1. Si7C [Pm], pressurized to 10 GPa: r²SCAN average volume per atom 16.0 Å3/atom
2. AgCu4NiSn2 [Pmm2], uniaxial strain ∥ [010]: -1%: GGA-PBEsol average volume per atom 14.3 Å3/atom
3. AsSb2S4 [R-3m]: r²SCAN+SOC electronic density of states near the Fermi level (within about 0.2 eV) 0.339 states/eV per atom
4. NiHg8 [I4/mmm], at the lattice parameters of NiAu8: GGA-PBEsol electronic density of states near the Fermi level (within about 0.2 eV) 0.379 states/eV per atom
5. Ba3NiO4 [R-3c], (0001) biaxial strain, ε = -0.5%: r²SCAN magnetization M 0.25 μB/atom
6. potassium thiogallate (KGaS2) [I-42d]: GGA-PBEsol lowest optical-branch frequency at the BZ center (negative for an imaginary mode) 65.96 cm⁻¹
7. Rb2MnBr4 [I4/mmm]: HSE (remark: not the ground state) shear modulus (VRH average) 7.73 GPa, Hill Young's modulus EH 20.15 GPa, elastic stiffness c11 31.96 GPa, elastic stiffness c12 7.53 GPa, elastic stiffness c13 10.91 GPa, elastic stiffness c33 31.91 GPa
8. CaIn3 [Pm-3m]: GGA-PBEsol (remark: without LO-TO splitting) highest-frequency Γ mode without LO–TO splitting 185 cm⁻¹
9. Rh4NiPtAl6 [C2/m]: HSE average volume per atom 13.2 Å3/atom
10. Mg4ZnSe5 [R3m]: sX-LDA calculated bandgap energy 2.77 eV
11. AgCuMgSiS4 [I-4]: r²SCAN effective mass of electrons 0.26 mₑ
12. molybdenum phosphide (MoP) [P-6m2]: HSE electronic density of states near the Fermi level (within about 0.2 eV) 0.289 states/eV per atom, Fermi velocity averaged over the Fermi surface 7.854 10⁵ m/s
13. Fe7Pt [Pmmm]: PET-OMat-S (machine-learned potential) (remark: without LO-TO splitting) highest-frequency Γ mode without LO–TO splitting 292 cm⁻¹
14. Ag3CuRu2 [Amm2]: GGA-PBEsol magnetization M 0.00 μB/atom
15. FeNbGe2 [Pmmn], moments aligned in the same direction: rev-vdW-DF2 magnetization M 0.66 μB/atom
16. LaMn2Si2N [Cmmm], -0.5% uniaxial strain along [100]: TM calculated bandgap energy 0.00 eV
17. Na2FeC5N6H4O3 [Pnnm], (001) biaxial strain, ε = -3%: GGA-PBEsol effective mass of electrons 8.86 mₑ
18. Sc2MnMoO6 [R3]: PET-OMat-S (machine-learned potential) bulk modulus B 159 GPa
19. Cs2NiIClBr2 [Pm]: GGA-PBEsol E_form -1.27 eV atom⁻¹
20. Rb3TcO4 [I-42m], uniaxial strain ∥ [100]: -1%: HLE17 effective mass of electrons 2.76 mₑ
21. ScSiSe3 [P-31m], at the lattice parameters of ScSiTe3: PET-OMAD-S+D3(BJ) (machine-learned potential) elastic stiffness c44 3.12 GPa, Poisson's ratio νH in the Hill approximation 0.004
22. Pb2HgSe2Te [Cm]: r²SCAN Debye temperature from elastic constants 143.3 K
23. InPS2 [R-3m]: AM05 average volume per atom 22.3 Å3/atom
24. BaSrCuAsO [P-1]: HSE (remark: doubtful: a label or description may not fit the structure that was computed) energy per atom referenced to the Pm-ordered phase with 57% unlike pairs 3.946 meV per atom
25. Ga2Te2ClBr [Cm], on the lattice of Al2Te2ClBr: r²SCAN+D3(BJ) effective mass of electrons 0.33 mₑ
26. CH4N2Se [P-42_1m]: rVV10 average volume per atom 13.5 Å3/atom
27. InTlH6 [Fm-3m]: LDA (remark: without LO-TO splitting) highest-frequency Γ mode without LO–TO splitting 1539 cm⁻¹
28. XeC2O4F2 [C2/m]: r²SCAN+D3(BJ) (remark: without LO-TO splitting) highest-frequency Γ mode without LO–TO splitting 2382 cm⁻¹
29. C6H2B2Cl2O4 [P-1], at 1 GPa: r²SCAN+D3(BJ) maximum first-shell B–neighbour separation r_max 1.380 Å
30. Ti3VN4 [Cmmm]: GGA-PBEsol average volume per atom 9.1 Å3/atom
31. chalcopyrite AgAlSe2 [I-42d]: HSE effective mass of electrons 0.16 mₑ
32. HgZn6S7 [R3m]: r²SCAN+rVV10 calculated minimum direct band gap 1.335 eV